crystal	symmetry	system	functional	remark	result	lab value
C54 TiGe2	Fddd	(100) surface, 6.3 Å film	MS2	-	density of states within about 0.2 eV of the Fermi level 0.819 states/eV per atom	-
Pt3S2Se4 (010) surface	C2/m	5.6 Å film	DFT-PBE	doubtful	density of states within about 0.2 eV of the Fermi level 0.392 states/eV per atom	-
C49 TiSi2	Cmcm	(100) surface, 3.5 Å film	DFT (LDA)	-	density of states within about 0.2 eV of the Fermi level 1.230 states/eV per atom	-
PdNiSi4 (11-20) surface	R-3m	3.9 Å film	DFT-PBE	-	density of states within about 0.2 eV of the Fermi level 0.358 states/eV per atom	-
PdAg3	P-6m2	(11-20) surface, 8.4 Å film	DFT-PBEsol	-	density of states within about 0.2 eV of the Fermi level 0.452 states/eV per atom	-
CaGa2 (11-20) surface	P6_3/mmc	6.8 Å film	DFT-PBE	doubtful	density of states within about 0.2 eV of the Fermi level 0.413 states/eV per atom	-
rhombohedral Sb	R-3m	(0001) surface, 7.4 Å film	DFT-PBEsol	doubtful: the k-mesh, or the interpolation on it, may be too coarse	density of states within about 0.2 eV of the Fermi level 0.099 states/eV per atom	-
hexagonal molybdenum monophosphide (11-20) surface	-	8.0 Å film	DFT-PBEsol	-	density of states within about 0.2 eV of the Fermi level 0.889 states/eV per atom	-
Ni3Fe	Pmmn	-	PW91	-	density of states within about 0.2 eV of the Fermi level 0.837 states/eV per atom; spin polarisation near the Fermi level -62.79 %; largest spin moment on one atom 2.726 μB	Fe0.25Ni0.75 (Pm-3m): ordered moment = 3.1 μB (single crystal, for Fe, 300 K, atomically ordered, neutron scattering)
W2Mo	Fmmm	(001) surface, 6.7 Å film	DFT-PBEsol	-	density of states within about 0.2 eV of the Fermi level 0.896 states/eV per atom	-
AlBNSb	R3m	-	DFT-PBEsol	-	density of states within about 0.2 eV of the Fermi level 0.145 states/eV per atom; mean Fermi velocity 5.379 10⁵ m/s	-
Mg3Cd	P63/mmc	(10-10) surface, 10.9 Å film	revPBE+D3(BJ)	-	density of states within about 0.2 eV of the Fermi level 0.317 states/eV per atom	-
molybdenum monocarbide (10-10) surface	P6_3/mmc	7.5 Å film	DFT-PBEsol	-	density of states within about 0.2 eV of the Fermi level 0.395 states/eV per atom	-
HfTa2C3 (001) surface	Cmcm	9.0 Å film	DFT-PBEsol	-	density of states within about 0.2 eV of the Fermi level 0.216 states/eV per atom	-
CoWP (001) surface	Pnma	10.0 Å film	DFT-PBEsol	-	density of states within about 0.2 eV of the Fermi level 0.645 states/eV per atom	-
CoFe3	P4/mmm	-	DFT-PBEsol	-	density of states within about 0.2 eV of the Fermi level 0.650 states/eV per atom; mean Fermi velocity 3.231 10⁵ m/s; spin polarisation near the Fermi level -1.16 %; largest spin moment on one atom 2.526 μB	-
rock-salt HfN	Fm-3m	(001) surface, 11.2 Å film	DFT-PBEsol	-	density of states within about 0.2 eV of the Fermi level 0.317 states/eV per atom	-
orthorhombic osmium diboride	-	-	DFT-PBE	-	density of states within about 0.2 eV of the Fermi level 0.206 states/eV per atom	-
VW3Si8	Immm	(010) surface, 3.9 Å film	DFT-PBE	-	density of states within about 0.2 eV of the Fermi level 1.083 states/eV per atom	-
HfTa3	Cmmm	-	DFT-PBE	-	density of states within about 0.2 eV of the Fermi level 1.475 states/eV per atom	-
Cu3Sn	-	film with its surfaces parallel to the (0001) planes, about 9 Å thick	r²SCAN+D3(BJ)	-	density of states within about 0.2 eV of the Fermi level 0.270 states/eV per atom	-
L11 NiCu	R-3m	(11-20) surface, 6.2 Å film	DFT-PBEsol	-	density of states within about 0.2 eV of the Fermi level 1.241 states/eV per atom	-
W5Mo (010) surface	Cmmm	8.9 Å film	DFT-r2SCAN	-	density of states within about 0.2 eV of the Fermi level 0.616 states/eV per atom	-
HfTiN2	Pmmn	(010) surface, 8.7 Å film	DFT-PBEsol	-	density of states within about 0.2 eV of the Fermi level 0.419 states/eV per atom	-
Fe	Fm-3m	(111) surface, 9.8 Å film	PW91	doubtful	density of states within about 0.2 eV of the Fermi level 1.802 states/eV per atom	-
Ti3NbN4 (100) surface	I4/mmm	8.6 Å film	DFT-PBE	-	density of states within about 0.2 eV of the Fermi level 0.528 states/eV per atom	-
titanium monoboride	Pnma	-	DFT-PBEsol	-	density of states within about 0.2 eV of the Fermi level 0.498 states/eV per atom	-
Hf2CN	Pmmn	-	DFT-PBEsol	-	density of states within about 0.2 eV of the Fermi level 0.188 states/eV per atom	-
PdNiGe2 (100) surface	Pmn2_1	5.2 Å film	DFT-PBE	-	density of states within about 0.2 eV of the Fermi level 0.429 states/eV per atom	-
nickel	-	film with its surfaces parallel to the (111) planes, about 14 Å thick, with Fe for the outermost Ni	DFT-PBEsol	-	density of states within about 0.2 eV of the Fermi level 1.396 states/eV per atom; spin polarisation near the Fermi level -64.74 %; largest spin moment on one atom 2.304 μB	-
ZrSeTe	P3m1	sheet, 2 layers	optB86b-vdW	-	density of states within about 0.2 eV of the Fermi level 0.256 states/eV per atom	-
CV2	-	film with its surfaces parallel to the (10-10) planes, about 10 Å thick	SCAN	-	density of states within about 0.2 eV of the Fermi level 0.696 states/eV per atom	-